Computed values

formula	space group	system	method	remark	result
NH2/NH-terminated β-Si3N4(0001) with 6.0 NH2 nm⁻² and 6.0 NH nm⁻²	-	C atom (in C12H27HfO3; bonded to O and 3 C; one of 3 alike) of the adsorbed product of the step N-H* + Hf(OtBu)4 → N-Hf(OtBu)3* + tBuOH, adsorption density 0.67 nm⁻²	PBEsol ΔSCF on r2SCAN+rVV10 geometries	not checked against measurements; the product may have lower forms	core-level C 1s binding-energy shift (relative to C bonded to O and 3 C in gaseous Hf(OtBu)4) -1.10 eV
amorphous In-Ga-Zn oxide (In:Ga:Zn = 3:2:1)	-	O atom (bonded to 1 In, 2 Ga and 1 Zn at 1.99 to 2.19 Å), defect-free, quenched sample 2	HSE06 on r2SCAN geometries	such values missed their lab check; a learned potential made the glass	nuclear quadrupole coupling constant C_Q of ¹⁷O 3.60 MHz
polar o-phase (Pca21) Hf0.5Zr0.5O2 (111) film with 5 layers of metal ions and vacuum on both sides	-	P ∥ c, alternating Hf/Zr planes, 1 × (OH⁻ on the P+ face, H⁺ on the P− face) adsorbed per 45 Å²	PBEsol on r2SCAN+rVV10 geometries	not checked against measurements; sensitive to the arrangement of H	difference in vacuum energy level, positively poled face minus negatively poled face 0.50 eV
gas-phase dissociative ionization e⁻ + Al(iPr) → Al⁺ + iPr + 2 e⁻	-	-	B2GP-PLYP-D3(BJ)//ωB97X-D3(BJ)	not checked against measurements	thermochemical onset at 0 K 8.40 eV
4H-SiC	P63mc	Ag on Si's site, 4H polytype, hexagonal (h) Si site, neutral, 3 unpaired electrons	PBEsol (partly with r2SCAN force constants) + T-matrix	not checked against measurements; leaves out scattering by the defect's spin or reorientation; from a small supercell, whose images affect the defect strongly	resonance frequency for phonon scattering 3.6 THz
Y-doped layered hexagonal Ga0.75Sc0.25N (8.33% of cation sites, layers held flat)	-	fully relaxed Ga32Sc12Y4N48 supercell, one special quasi-random structure	r2SCAN+rVV10	-	effective coordination number (ECN) of Ga 3.9; mean Ga bond length 1.996 Å; effective coordination number (ECN) of Y 4.7; mean Y bond length 2.238 Å; effective coordination number (ECN) of Sc 4.6; mean Sc bond length 2.127 Å
glassy InGaZnO4	-	O atom (bonded to 2 In and 1 Zn; 2.92 Å from the defect) at an O vacancy holding one H (charge +1; as H on metal; the missing O was bonded to 1 Ga and 3 Zn; nearest metals Zn at 1.8 Å, Zn at 1.9 Å, Zn at 2.6 Å, Ga at 3.0 Å and In at 3.4 Å)	r2SCAN meta-GGA	not checked against measurements; a learned potential made the glass; without the cell's charged background, about 0.2 eV higher per unit of positive charge; with the core hole its sign may differ	initial-state O 1s binding energy relative to the average for oxygen in the defect-free film -0.35 eV; defect-induced initial-state shift in the O 1s binding energy of the same atom -0.01 eV
zinc-blende CdS	-	Ru dopant on a Cd site	r2SCAN meta-GGA	this charge state isn't settled	shortest Ru–S bond length, q = 0 2.44 Å; displacement of Ru from the lattice site in charge state 0 0.02 Å
La/W co-substituted Pca2₁ HfO2 (La on 12.5% of cation sites, W on 6.25% of cation sites)	-	fully relaxed Hf26La4W2O64 supercell, one special quasi-random structure	r2SCAN+rVV10	-	Bader charge of La (average) 2.15 e; Bader charge of Hf (average) 2.73 e; Bader charge of W (average) 3.11 e; Bader charge of O (average) -1.34 e
isolated neutral Mo–Pt atom pair	-	lowest state found, φ defined by V(r) = (Z_1Z_2e²/4πε_0r)φ(r)	scalar-relativistic r2SCAN	not checked against measurements	screening function at r = 0.8 Å 0.0116; screening function at r = 0.9 Å 0.00774; screening function at r = 1 Å 0.00518
polar o-phase (Pca21) ZrO2 (101) film with 8 layers of metal ions and vacuum on both sides	-	P ∥ c, 1×2 cell, 1 O²⁻ moved (P− face → P+ face) per 74 Å²	r2SCAN+rVV10	not checked against measurements; the k-mesh can miss a band edge	IP of the P+ surface 6.51 eV; ionization potential of the negatively polarized surface 6.11 eV; P+ surface electron affinity 2.75 eV; Eea (negatively polarised face) 2.35 eV; calculated E_gap (counting any surface states) 3.77 eV
W	Im-3m	constant hydrostatic P = 4 GPa, tension ∥ [111], other σij relaxed, σ and ε referenced to the state under P alone	DFT (PBEsol)	not checked against measurements	ideal tensile strength (ITS, first local maximum in true stress) 43.5 GPa; engineering strain corresponding to the ideal tensile strength 25 %
AlNi	Pm-3m	Ge diffusing by the vacancy mechanism, Ni-site species + V_Ni pair, chemical-potential range cut off by elemental precipitation or spontaneous vacancies, stability against other compounds not imposed	PBEsol on r2SCAN geometries	the same calculation in r2SCAN missed its lab check; an upper bound; diffusion in real samples may be far faster	Ni-rich activation energy for diffusion via equilibrium vacancies 3.62 eV; Al-rich activation energy for diffusion via equilibrium vacancies 2.50 eV
gaseous GaCl(NH2)	-	name: amidochlorogallium	B2GP-PLYP-D3(BJ)//ωB97X-D3(BJ)	not checked against measurements	ionization energy without geometry relaxation 8.71 eV; first adiabatic ionization energy 7.42 eV; vertical electron affinity (VEA) 1.65 eV; adiabatic EA 2.25 eV; anion VDE 2.82 eV
an O vacancy holding one H in amorphous In-Ga-Zn oxide (In:Ga:Zn = 2:1:1)	-	mean over sites	DD-PBE0 + transition-state theory with r2SCAN prefactors	a learned potential made the glass; not checked against measurements	order of magnitude (log10) of the per-second rate of the lowest-barrier H hop among the metals at 100 °C, charge state +1 -10.1; order of magnitude (log10) of the per-second rate of the lowest-barrier H hop among the metals at 250 °C, charge state +1 -3.4; order of magnitude (log10) of the per-second rate of the lowest-barrier H hop among the metals at 400 °C, charge state +1 0.3
gas-phase dissociative ionization e⁻ + Et2S2 → CH3CHSSCH2CH3 + H⁺ + 2 e⁻	-	parent molecule: diethyl disulfide	CCSD(T)//ωB97X-D3(BJ)	not checked against measurements	thermochemical onset at 0 K 17.60 eV
PtSi	Pnma	off-center substitutional O at the Si site	DFT (PBEsol)	the crystal distorts easily, so it may depend on the cell; may depend on the cell's size	relaxation volume V_rel calculated with a supercell of 192 lattice sites 0.6 Å³; distance from the point-defect atom to the closest silicon atom 1.65 Å; Δr(O), displacement of the defect atom from the site centre 1.08 Å; Bader charge on the O point-defect atom -1.28 e
gaseous Si(SiH3)Cl⁻	-	doublet, anion of: chloro(silyl)silicon	ωB97X-D3(BJ)	-	R_Si–Si 2.350 Å; centre-to-ligand Si–Cl distance 2.227 Å; Cl-Si-Si angle (at the central atom) 92 degrees
quartz (SiO2)	P3221	C dopant on a Si site paired with a Cu interstitial, charge 0, spin 1/2, about C2 symmetry, nucleus: O with 1 Si at 1.58 Å and 1 Cu at 1.78 Å, 1.78 Å from the atom with the most spin, mean of 2 alike	PBEsol on HSE06 geometries	-	isotropic ¹⁷O hyperfine constant A_iso -23.0 MHz; oxygen-17 anisotropic hyperfine constant b, defined by A∥ = a + 2b -16.3 MHz; CQ(¹⁷O) -3.69 MHz; net spin within the atom's Voronoi cell 0.096 electrons
hexafluoroacetylacetone (enol) adsorbed on Si0.5Ge0.5(100)-(2×1), with one H on each dimer atom	-	0.82 intact molecules per nm²	r2SCAN+rVV10	one random arrangement of the alloy; at best metastable, as a reacted form is lower in r2SCAN+rVV10	nearest nonbonded approach of adsorbate F to surface Ge 3.46 Å
the gas-phase reaction Zr(NMe2)(OiPr)3 → Zr(OiPr)3 + NMe2	-	-	a collision-limit estimate on PBE0-D3(BJ)	not checked against measurements	log10 of the upper-bound first-order rate constant (s⁻¹) in the high-pressure limit at 200 °C -17.3; log10 of the upper-bound first-order rate constant (s⁻¹) in the high-pressure limit at 300 °C -10.6; log10 of the upper-bound first-order rate constant (s⁻¹) in the high-pressure limit at 400 °C -6.0
the gas-phase abstraction MoO2Br2 + SiCl3 → MoO2Br + SiBrCl3	-	-	transition-state theory with Eckart tunneling on r2SCAN-D4//ωB97X-D3(BJ)	not checked against measurements; overstated, as the saddle lies below the reactants	log10(k∞/cm³ molecule⁻¹ s⁻¹) at 100 °C -15.4; log10(k∞/cm³ molecule⁻¹ s⁻¹) at 200 °C -15.3; log10(k∞/cm³ molecule⁻¹ s⁻¹) at 300 °C -15.3; log10(k∞/cm³ molecule⁻¹ s⁻¹) at 400 °C -15.3
a-HfO2 with a surface OH coverage of 6.7 per nm²	-	tricarbonyl(trimethylenemethane)ruthenium adsorbed on a full inhibitor layer of (dimethylamino)trimethylsilane (bound by SiMe3(NMe2) + H* → SiC3H9* + C2H7N; 2.5 per nm²), less one molecule per cell,, in-plane cell area 1.19 nm²	transition-state theory on rev-vdW-DF2//r2SCAN+rVV10	not checked against measurements; one patch of a glass that a learned potential made; with estimated vibrations	Arrhenius activation energy for molecular desorption (250 °C) 0.55 eV; log10[k_des,mol (s⁻¹)] at 150 °C 11.0; log10[k_des,mol (s⁻¹)] at 250 °C 12.3; log10[k_des,mol (s⁻¹)] at 350 °C 13.1
H-transfer step from adsorbed SiHN(CH3)2 to the Mo(110) surface, SiHN(CH3)2* → SiN(CH3)2* + H*	-	-	rev-vdW-DF2	this method missed its lab check	energy barrier for the surface reaction from the adsorbed initial state 0.02 eV